First-principles data

HgZnSeS (R3m) by HSE06+D3 → net magnetization 0.00 μ_B/atom
BeZrO3 (R-3c) by hybrid DFT (HSE06) → net magnetization 0.00 μ_B/atom
Ni2Si (dinickel silicide) (P-62m) by DFT (r2SCAN) → net magnetization 0.00 μ_B/atom
TlSn4 (R-3m) by DFT (r2SCAN) → net magnetization 0.00 μ_B/atom
ScPt3B (Cmm2) by DFT-PBEsol → net magnetization 0.00 μ_B/atom
ZnCN2 (zinc carbodiimide) (I-4m2) by r2SCAN+rVV10 → net magnetization 0.00 μ_B/atom
Ca2TeF2 (P-3m1) by DFT (r2SCAN) → net magnetization 0.00 μ_B/atom
Mo4TcGeB2 (I4/mcm) by DFT (r2SCAN) → net magnetization 0.00 μ_B/atom
GdFeNi2 (P63/mmc) by DFT (r2SCAN) → net magnetization 0.99 μ_B/atom
La2Ni2I (C2/m) by DFT (r2SCAN) → net magnetization 0.00 μ_B/atom
BaLaO2 (R-3m) by DFT (r2SCAN) → net magnetization 0.00 μ_B/atom
Sr3Ag8TiNb3O13 (C2) by r2SCAN+rVV10 → net magnetization 0.00 μ_B/atom
In3AlTi2Se10 (Cm) by r2SCAN+rVV10 → net magnetization 0.00 μ_B/atom
NaInP (C2/m) by DFT (r2SCAN) → net magnetization 0.00 μ_B/atom
Li3Ti4O8 (Cm) by DFT (r2SCAN) (remark: the magnetic order is undecided) → net magnetization 0.02 μ_B/atom
GeS (germanium(II) sulfide) (R3m) by r2SCAN+D4 → net magnetization 0.00 μ_B/atom
Zn2AlTaN4 (I-4) by hybrid DFT (HSE06) → net magnetization 0.00 μ_B/atom
Pb4Te3S (R-3m) by r2SCAN+rVV10 → net magnetization 0.00 μ_B/atom
SrCo2Al9 (P6/mmm) by DFT (r2SCAN) → net magnetization 0.00 μ_B/atom
Cs2CuSbSe4 (Fddd) by DFT (r2SCAN) → net magnetization 0.00 μ_B/atom
Fe7Ga5Al19 (R3) by DFT (r2SCAN) → net magnetization 0.00 μ_B/atom
RbTlCu2Ge2S6 (P4cc) by hybrid DFT (HSE06) → net magnetization 0.00 μ_B/atom
YBiO4 (C2/c) by r2SCAN+rVV10 → net magnetization 0.00 μ_B/atom
Ta3MoTc3 (Cmmm) by DFT (r2SCAN) → net magnetization 0.00 μ_B/atom
BaHf(BO3)2 (R-3) by r2SCAN0 → net magnetization 0.00 μ_B/atom
ZnAs2 (P21/c) by r2SCAN+rVV10 → net magnetization 0.00 μ_B/atom
PO2Cl (Pna21) by hybrid DFT (HSE06) → net magnetization 0.00 μ_B/atom
BaSrHgSn (Amm2) by DFT (r2SCAN) → net magnetization 0.00 μ_B/atom
CsK3O (P-3m1) by DFT (r2SCAN) → net magnetization 0.00 μ_B/atom
K2SnP2 (Ibam) by r2SCAN+rVV10 → net magnetization 0.00 μ_B/atom
PdGeSe (P213) by r2SCAN+rVV10 → net magnetization 0.00 μ_B/atom
Bi2O2S (bismuth oxysulphide) (Pnnm) by DFT (r2SCAN) → net magnetization 0.00 μ_B/atom